Simulation summary

1. C54 TiSi2 (131) twin boundary with S substituting for Si, 2.74 nm⁻² solute, setting a < b < c: DFT (r2SCAN) shortest S-Ti distance 2.47 Å, shortest S-Si distance 2.74 Å, Bader charge of the S solute -1.22 e, expansion normal to the boundary, relative to the clean one 0.07 Å